According to r2SCAN ΔSCF on r2SCAN+rVV10 geometries, a surface O atom (bonded to H and 2 La, and to Zr of the adsorbate; level with the adsorbate-free surface's top heavy atom; one of 2 alike) beside the adsorbed product of the step O-Zr(C5H5)(NMe2)2* + H2O → O-Zr(C5H5)(NMe2)(OH)* + HNMe2 (earlier: ZrCp(NMe2)3 binds at O-H and loses NMe2 as HNMe2) on hydroxylated hexagonal La2O3(0001), with 10.0 OH per nm² (coverage 0.83 per nm²) (remark: its lab check passed, but had no case like this; one of several forms of this termination; the surface is metastable, as it has a lower form; the product may have lower forms; a little less sure, as it converged slowly) has a core-level O 1s binding energy (from the vacuum level of the adsorbate-free surface, calibrated to one measured line) of 534.47 eV.

At the PBEsol ΔSCF on r2SCAN+rVV10 geometries level, an O atom (in a molecule with no bond to the surface; bonded to C; one of 3 alike) of intact adsorbed tricarbonyl(1,3-cyclohexadiene)ruthenium on amorphous Al2O3 bearing 7.2 OH groups per square nanometer (adsorbate coverage of 0.90 per nm²) (remark: its lab check passed, but had no case like this; one small patch, and a learned potential made the glass; the surface is metastable, as it has a lower form) shows a core-level O 1s binding energy (from the vacuum level of the adsorbate-free surface, calibrated to one measured line) of 538.88 eV and a core-level O 1s binding-energy shift (relative to the substrate's own line) of 2.83 eV.

At the HSE06 ΔSCF on r2SCAN+rVV10 geometries level, an O atom (in C4H12NOSi; bonded to H and Si; accepting an H bond from O, donating an H bond to O) of the adsorbed product of the step O-SiH2(NHtBu)* + OH → O-SiH(NHtBu)(OH)* + H (earlier: SiH2(NHtBu)2 binds at O-H and loses NHtBu as tBuNH2) on α-cristobalite SiO2(101) with 4.9 Q³ silanols/nm² (adsorbate coverage of 0.61 per nm²) (remark: its lab check passed, but had no case like this; the product may have lower forms) shows a core-level O 1s binding energy (from the vacuum level of the adsorbate-free surface, calibrated to one measured line) of 538.01 eV and a core-level O 1s binding-energy shift (relative to the substrate's own line) of 0.06 eV.

According to HSE06 ΔSCF on r2SCAN+rVV10 geometries, a surface O atom (bonded to 3 Hf, and to Hf of the adsorbate; 1.2 Å below the adsorbate-free surface's top heavy atom) beside intact adsorbed Hf(OiPr)4 on hydroxylated monoclinic HfO2 (-111) facet with 2.3 terminal OH and 2.3 μ-OH groups per nm² (adsorbate coverage of 0.57 per nm²) (remark: its lab check passed, but had no case like this) has a core-level O 1s binding energy (from the vacuum level of the adsorbate-free surface, calibrated to one measured line) of 535.07 eV and a core-level O 1s binding-energy shift (relative to the substrate's own line) of -0.13 eV.